Simulation summary

MnFeNi2B4 in Pmm2, pair: Fe Ni
functional: PET-OMATPES scaled to r2SCAN, in a cluster expansion on structures that the potential relaxed and DFT didn't
remark: or higher
complete disordering temperature (MLIP-based cluster expansion, scaled to DFT): 4000 K